Simulation summary

[r²SCAN+rVV10] monoclinic HfO2(-111) hydroxylated to 2.3 bridged and 2.3 terminal OH groups/nm², surface Hf atom (bonded to 6 O and H; 1.6 Å below the adsorbate-free surface's top heavy atom) beside the adsorbed product of the step O-SiH2(NEt2)* + H2O → O-SiH2(OH)* + HNEt2 (earlier: SiH2(NEt2)2 binds at O-H and loses NEt2 as HNEt2), coverage 0.76 per nm² (remark: the product may have lower forms): minimum Hf–O bond length = 2.01 Å, length of the longest hafnium–oxygen bond = 2.21 Å, length of the Hf–H bond = 2.04 Å
[rev-vdW-DF2] (101) surface of α-cristobalite SiO2 with 4.9 Q³ silanols/nm², band of the symmetric C-H stretch of CH3 bonded to C (one mode per cell) at the reacting site after the step O-H* + Hf(MeCp)2Me(OMe) → O-Hf(MeCp)Me(OMe)* + MeCpH, 1.6 nm² cell (remark: the product may have lower forms): mean internuclear distance r of the bonds taking part in the stretch = 1.102 Å